DFT results

Q: What does PBE0-D3(BJ) give for gaseous Fe(hfac)2 (hfac: hexafluoroacetylacetonato)?
A: The E(triplet) − E(quintet) is 75.0 kJ/mol.

Task: estimate the PBE0-D3(BJ) result for gaseous Co(dmamp)3 (dmamp: 1-dimethylamino-2-methyl-2-propoxo) (remark: a ground state's spin is unsure).
Answer: E(triplet) − E(quintet) 24.7 kJ/mol and energy of the broken-symmetry singlet relative to the quintet 72.9 kJ/mol

Task: estimate the ωB97M(2)//PBE0-D3(BJ) result for gaseous RuF4.
Answer: E(triplet) − E(quintet) 46.6 kJ/mol and energy of the singlet relative to the quintet 38.8 kJ/mol

Task: estimate the ωB97M-V//PBE0-D3(BJ) result for gaseous Fe(dmp)2 (dmp: 3-dimethylaminopropyl) (remark: a ground state's spin is unsure).
Answer: E(triplet) − E(quintet) 15.0 kJ/mol